DFT results

crystal & method & shortest Ti–Nb distance [Å] \\
\hline
substitutional Ti at the Nb site 3.3 Å below the Si-terminated NbSi2(10-12) surface & rev-vdW-DF2 & 3.21 \\